Relaxed structures from a DFT study of these cases:
- tris(tert-butoxy)(hydroxy)silane adsorbed on a full inhibitor layer of (dimethylamino)trimethylsilane (bound by SiMe3(NMe2) → SiC5H14N* + ½ H2; 2.0 per nm²) on bare W(110)
- the reaction Si(OH)(OtBu)3 → Si(OtBu)3* + OH* (Si(OH)(OtBu)3 = tris(tert-butoxy)(hydroxy)silane) at a full inhibitor layer of (dimethylamino)trimethylsilane (bound by SiMe3(NMe2) → SiC5H14N* + ½ H2; 2.0 per nm²) on bare W(110)
- the reaction [C5H14NSi]* + Si(OH)(OtBu)3 → OH* + [C5H14NSi]Si(OtBu)3* (Si(OH)(OtBu)3 = tris(tert-butoxy)(hydroxy)silane) at a full inhibitor layer of (dimethylamino)trimethylsilane (bound by SiMe3(NMe2) → SiC5H14N* + ½ H2; 2.0 per nm²) on bare W(110)
- the reaction Si(OH)(OtBu)3 → Si(OH)(OtBu)2* + OtBu* (Si(OH)(OtBu)3 = tris(tert-butoxy)(hydroxy)silane) at a full inhibitor layer of (dimethylamino)trimethylsilane (bound by SiMe3(NMe2) → SiC5H14N* + ½ H2; 2.0 per nm²) on bare W(110)
- tris(tert-butoxy)(hydroxy)silane adsorbed on a full inhibitor layer of (dimethylamino)trimethylsilane (bound by SiMe3(NMe2) → SiC5H14N* + ½ H2; 2.0 per nm²), less one molecule per cell, on bare W(110)
- the reaction Si(OH)(OtBu)3 → Si(OtBu)3* + OH* (Si(OH)(OtBu)3 = tris(tert-butoxy)(hydroxy)silane) at a full inhibitor layer of (dimethylamino)trimethylsilane (bound by SiMe3(NMe2) → SiC5H14N* + ½ H2; 2.0 per nm²), less one molecule per cell, on bare W(110)
- the reaction Si(OH)(OtBu)3 → Si(OH)(OtBu)2* + OtBu* (Si(OH)(OtBu)3 = tris(tert-butoxy)(hydroxy)silane) at a full inhibitor layer of (dimethylamino)trimethylsilane (bound by SiMe3(NMe2) → SiC5H14N* + ½ H2; 2.0 per nm²), less one molecule per cell, on bare W(110)
- the reaction [C5H14NSi]* + Si(OH)(OtBu)3 → OH* + [C5H14NSi]Si(OtBu)3* (Si(OH)(OtBu)3 = tris(tert-butoxy)(hydroxy)silane) at a full inhibitor layer of (dimethylamino)trimethylsilane (bound by SiMe3(NMe2) → SiC5H14N* + ½ H2; 2.0 per nm²), less one molecule per cell, on bare W(110)

They can include metastable forms and reference structures, such as a clean host or a free molecule. Learned potentials proposed many of the starting structures, and made any amorphous part.

A slab (C10H28N2Si2W84), relaxed in r2SCAN+rVV10 with the first 42 atoms held:
126
Lattice="12.9382 0 0 -5.9863 11.47 0 0 0 25" pbc="T T F"
W 3.862 0.273 6
W 11.586 0.819 6
W 6.373 1.365 6
W 1.159 1.912 6
W 8.883 2.458 6
W 3.669 3.004 6
W -1.545 3.55 6
W 6.179 4.096 6
W 0.965 4.643 6
W 8.69 5.189 6
W 3.476 5.735 6
W -1.738 6.281 6
W 5.986 6.827 6
W 0.772 7.374 6
W 8.497 7.92 6
W 3.283 8.466 6
W -1.931 9.012 6
W 5.793 9.558 6
W 0.579 10.104 6
W -4.635 10.651 6
W 3.09 11.197 6
W 0 0 8.235
W 7.724 0.546 8.235
W 2.51 1.092 8.235
W 10.235 1.639 8.235
W 5.021 2.185 8.235
W -0.193 2.731 8.235
W 7.531 3.277 8.235
W 2.317 3.823 8.235
W 10.042 4.37 8.235
W 4.828 4.916 8.235
W -0.386 5.462 8.235
W 7.338 6.008 8.235
W 2.124 6.554 8.235
W -3.09 7.101 8.235
W 4.635 7.647 8.235
W -0.579 8.193 8.235
W 7.145 8.739 8.235
W 1.931 9.285 8.235
W -3.283 9.832 8.235
W 4.441 10.378 8.235
W -0.772 10.924 8.235
W 5.804 9.551 10.448
W 3.866 0.271 10.473
W 11.582 0.816 10.474
W 6.367 1.377 10.458
W 1.163 1.913 10.472
W 8.883 2.459 10.487
W 3.67 3.001 10.469
W -1.539 3.551 10.467
W 6.184 4.113 10.477
W 0.96 4.643 10.47
W 8.687 5.184 10.488
W 3.471 5.728 10.468
W -1.746 6.268 10.473
W 5.981 6.828 10.47
W 0.778 7.384 10.483
W 8.489 7.907 10.478
W 3.28 8.467 10.479
W -1.932 9.015 10.467
W 0.584 10.108 10.487
W -4.632 10.658 10.469
W 3.074 11.184 10.473
W 0.029 0.017 12.628
W 2.519 1.095 12.647
W 10.268 1.634 12.625
W 5.053 2.176 12.616
W -0.199 2.724 12.637
W 2.314 3.811 12.635
W 4.804 4.91 12.615
W -0.4 5.441 12.631
W 2.12 6.533 12.622
W -3.102 7.092 12.62
W 4.596 7.661 12.604
W -0.601 8.184 12.62
W 7.132 8.769 12.607
W -3.281 9.832 12.626
W 4.433 10.352 12.621
W -0.761 10.923 12.627
W 7.757 0.507 12.662
W 7.552 3.255 12.662
W 9.999 4.375 12.73
W 7.308 6.059 12.744
W 1.881 9.224 12.809
C 9.374 0.269 14.316
H 4.142 10.875 14.535
C 8.932 3.771 14.638
H 7.893 3.294 14.705
H 9.934 1.099 14.817
H 5.1 5.838 15.146
N 7.202 6.087 15.132
H 9.528 3.022 15.174
H -2.723 7.216 15.19
N 1.899 9.327 15.187
H 6.22 7.949 15.319
H 7.988 8.056 15.319
H 5.725 0.309 15.414
H 6.009 4.334 15.375
H 2.769 7.422 15.445
H 3.931 8.754 15.45
H -0.225 9.439 15.358
H 0.462 7.815 15.515
C 5.986 5.394 15.627
Si 2.176 11.081 15.618
Si 8.692 5.244 15.745
C 7.139 7.468 15.671
C 2.939 8.448 15.785
C 0.607 8.869 15.77
H 6.762 1.57 16.04
H -1.911 5.917 16.039
C -2.856 6.466 15.98
C 6.576 0.492 16.07
H 5.882 5.511 16.712
H 7.129 7.46 16.77
H -3.003 7.005 16.922
H 2.891 8.478 16.879
H 0.619 8.971 16.864
H 6.307 0.223 17.098
H 4.174 10.74 17.122
C 3.164 11.142 17.218
H 9.24 0.723 17.514
H 7.599 3.798 17.494
C 8.335 4.604 17.48
H 9.267 4.205 17.892
H 2.662 10.622 18.039
H 7.995 5.388 18.163
